optB88-vdW gives BiSbTe3 (P2/m) (under 0.5 GPa pressure) a lowest ω_opt(Γ) (< 0 if imaginary) of 31.14 cm⁻¹.

r²SCAN predicts that intermetallic Ti2AlCu (P4/mmm) (remark: doubtful: a missing or small moment may come from starting with too little spin, or none) has a density of states within about 0.2 eV of the Fermi energy of 1.148 states/eV per atom and a ⟨vF⟩ of 3.003 10⁵ m/s.

HSE predicts that Nb3N2 (niobium nitride) (R-3c) has a lowest ω_opt(Γ) (< 0 if imaginary) of 169.6 cm⁻¹.

r²SCAN gives CaSr2As2 (P-3m1) a conduction-band effective mass of 0.44 mₑ.